AlGaSeS (P3m1, no. 156), sheet, thickness of 2 layers
functional: vdW-DF3-opt1
theoretical band gap: 1.39 eV

Ni$_7$Ti (P-6m2, no. 187), neutral vacant Ni site (VNi) (site 2 of 3), Ni-rich environment, 24 atoms per supercell
functional: DFT-PBEsol
formation energy: 1.57 eV

Mn4NiAuN2 (P-6m2)
functional: SevenNet-0 (machine-learned potential)
bulk modulus: 121 GPa

HgMgS$_2$(010) slab (Cm, no. 8), 6.2 Å slab
functional: DFT-PBEsol
surface energy: 0.46 J/m²

Al$_4$Pt$_2$RhRu (P4mm, no. 99), neutral vacant Pt site (VPt) (next to 8 Al, 5 Pt and 1 Ru), 32-atom simulation cell
functional: TM
density of states within about 0.4 eV of the Fermi level: 0.309 states/eV per atom

InNiPdY(110) slab (F-43m, no. 216), 4.6 Å slab
functional: N12
density of states within about 0.2 eV of the Fermi level: 0.531 states/eV per atom

zinc telluride (ZnTe) (R-3m, no. 166)
functional: DFT (LDA)
theoretical band gap: 0.66 eV
measured: ZnTe (F-43m): band gap = 2.26 eV (298 K)

HgCd$_5$O$_6$ (C2/m, no. 12), Ga on the Cd site (GaCd) (site 2 of 3), on 1 of 15 sublattice sites
functional: r2SCAN+SOC
density of states within about 0.4 eV of the Fermi level: 0.038 states/eV per atom